Computed values

RPBE on r2SCAN geometries predicts that Sc_Ta in NTa in P-6m2 (remark: not checked against measurements) has a solution energy of Sc relative to bulk Sc and bulk Ta of -0.12 eV. r2SCAN+rVV10 gives polar orthorhombic (Pca21) ZrO2 with Ho on 12.5% of the cation sites and compensating vacancies on 3.12% of the O sites (stress-free, one quasi-random Zr28Ho4O62 cell, single domain, axis 1 the long one and 3 along the polarization as counted from fluorite) (remark: not checked against measurements; a more distorted form of the stress-free polar phase is lower) a piezoelectric tensor element e33 of -1.08 C/m², a piezoelectric tensor element e31 of -0.33 C/m², a piezoelectric tensor element e32 of -1.29 C/m², a piezoelectric tensor element e15 of 0.03 C/m² and a piezoelectric tensor element e24 of 0.78 C/m². GGA-PBEsol gives diffusion of the Si self-interstitial along the coincidence interface of tetragonal MoSi2(110) with bcc Ta(110) (matched at 3:7 surface cells, rotated by 24.7°, Ta strained by 1.4% and -3.1%) (remark: the same calculation in r2SCAN missed its lab check; an idealized interface) a migration barrier in the easiest direction minus the bulk's, plus the segregation energy of -2.49 eV. r2SCAN molecular dynamics gives one impact of a neutral 25 eV Kr atom on amorphous SiO2 covered with Si-CH3 at 4.1 per 100 Å² (incident along the normal, on a line that passes 0.98 Å from H 1.2 Å above the top and 1.54 Å from H 1.4 Å above the top, slab at 0 K) (remark: the total energy wasn't well conserved; one trajectory, not a mean; a learned potential made the glass) a maximum E_recoil over all O atoms of the slab of 0.56 eV, a maximum E_recoil over all Si atoms of the slab of 2.04 eV, a maximum E_recoil over all C atoms of the slab of 2.50 eV and a maximum E_recoil over all H atoms of the slab of 0.63 eV. RPBE-D3//r2SCAN+rVV10 predicts that SiMe3(NMe2) adsorbed on Si(111), with one F on each top Si atom (molecular adsorption, coverage 0.87 nm⁻²) (remark: not checked against measurements; the gap nearly closes, so it's sensitive to the cell and method; an idealized termination) has an adsorption energy, defined as E(adsorbate/surface) − E(surface) − E(free adsorbate) of -0.37 eV. RPBE//r2SCAN+rVV10 gives the reaction O-H* + O-AlMe(OiPr)* → (O)2Al(OiPr)* + CH4 (later ligand exchange; following O-H* + AlMe2(OiPr) → O-AlMe(OiPr)* + CH4; the grafted Al is bonded to two O and one OH of the surface) on hydroxylated m-HfO2(001) surface with 7.6 nm⁻² of bridging OH (1.06 nm² supercell) (remark: not checked against measurements) a reaction energy to the separated products of -0.32 eV, a surface reaction energy before desorption of the gaseous product of -0.17 eV and a volatile by-product desorption energy of -0.15 eV. HSE predicts that Ce_Zr in O6Pb2TiZr in R3m (remark: this charge state isn't settled) has a Ce–O nearest-neighbour bond length for charge -2 of 2.19 Å and a Ce off-site displacement, q = -2 of 0.13 Å. r2SCAN+rVV10 predicts that the reaction As-As + HCl → As-Cl + H-As of one molecule with one As-As bond in vitreous As2Se3 (one 2.52 Å bond taken as representative, with the attacked As bonded to 2 Se and 1 As and the leaving As bonded to 2 Se and 1 As at angles of 93° and 106° to the bond) (remark: a learned potential made the glass) has a zero-point correction ΔE_ZPE for the intact molecule adjacent to the bond before reaction (vs. isolated molecule and pristine glass) of 0.03 eV and a ZPE(products) − ZPE(free reactant molecule) − ZPE(empty glass) of 0.06 eV. PBEsol ΔSCF on r2SCAN+rVV10 geometries gives a Cl atom (bonded to W, and to Ir of the surface; Cl-W 2.55 Å, Cl-surface Ir 2.40 Å; one of 2 alike) of intact adsorbed WCl5 on adsorbate-free Ir(111) (at a coverage of 0.98/nm²) (remark: its lab check passed, but had no case like this) a BE(Cl 2p3/2) relative to the Fermi edge with single-line experimental calibration of 198.32 eV. LC-ωPBE-D3(BJ)/SMD//B3LYP-D4 gives Ge–O bond cleavage in GeH(SiH3)2-OH (a cluster model of SiGe) by HF2⁻ in aqueous solution (3 added explicit waters, c(etchant) = 1 mol/L, along the associative path) (remark: this method missed its lab check; no saddle was found, so a constrained structure stands in for it) a Gibbs free energy of the first transition state (Ge-F bond formation) relative to the separated reactants at 25 °C of 44.5 kJ mol⁻¹ and a ΔG‡ for Ge-O bond cleavage via TS3 measured from the separated reactants at 25 °C of 28.8 kJ mol⁻¹. HSE06 on r2SCAN geometries gives a Zn atom (neighbours O at 1.89, 2.00 and 2.00 Å; H at 1.66 Å; nearest metal Zn at 2.79 Å; 1.66 Å from the defect) at two interstitial H from a split H2 (charge 0; as one H on metal and a hydroxyl; the metals nearest to either H are Zn at 1.7 Å, Zn at 1.7 Å, Zn at 2.3 Å, Ga at 2.4 Å and Ga at 2.6 Å) in a-InGaZnO4 (low density, 5.53 g/cc) (remark: such values missed their lab check; a learned potential made the glass) a QCC C_Q for Zn-67 of -13.6 MHz and a quadrupolar asymmetry parameter ηQ of 0.40. HSE predicts that Mn_Zr in monoclinic O2Zr (charge +1, spin 2, about C1 symmetry, nucleus: O with 1 Mn at 1.87 Å and 2 Zr at 2.10 Å, 1.87 Å from the atom with the most spin) has an isotropic ¹⁷O HFCC of -0.11 MHz, an A_dip(¹⁷O) (A∥ = A_iso + 2A_dip) of 4.08 MHz, an e²qQ/h for ¹⁷O of -4.55 MHz, an electric field gradient asymmetry parameter of 0.23, an integrated spin magnetization in the atom's Voronoi volume of -0.009 electrons and an atomic p spin population ρp (PAW sphere) of -0.017 electrons. r2SCAN+rVV10 predicts that the reaction OH* + H2S → SH* + H2O (surface group's replacement) on hydroxylated anatase TiO2(001), with 4.7 terminal OH per nm² (1.28 nm² cell) has a d(Ti-S) of the new bond, product of 2.29 Å. LAK on r2SCAN geometries predicts that an O atom (bonded to 3 In; 3.42 Å from the defect) at interstitial H (charge -1; as a hydroxyl; nearest metals In at 2.6 Å, In at 2.6 Å, In at 2.7 Å, Zn at 2.9 Å and In at 2.9 Å) in a-In-Zn-O (cation ratio In:Zn = 5:1) (remark: such values missed their lab check; a learned potential made the glass; it may ionize in a larger cell; metals trap two of the electrons, and in HSE06 such forms are almost never as stable as charge +1; includes a lasting rearrangement of the glass) has a ¹⁷O quadrupole coupling C_Q (eQV_zz/h) of 3.23 MHz. r²SCAN gives B impurity at the bcc-W Σ13(510)[001] STGB (area per solute atom of 0.77 nm²) (remark: this method missed its lab check) a solute binding energy at the most stable site relative to an interstitial site in bulk W, negative if bound of -4.81 eV. r2SCAN ΔSCF gives Ti_La in hexagonal La2O3 (charge -1, atom: O with 1 Ti at 1.99 Å and 5 La at 2.67 to 3.13 Å, 2.0 Å from the defect) (remark: such values missed their lab check; the ground state's spin is unsure) an O 1s core-level shift relative to the same site in the perfect crystal of 0.41 eV, a ΔEB(O 1s) relative to the perfect-crystal O site average of 0.15 eV, an initial-state contribution to the O 1s core-level shift relative to the same site in the perfect crystal of 0.35 eV and a final-state term of the O 1s CLS (referenced to the equivalent site in the defect-free bulk) of 0.06 eV.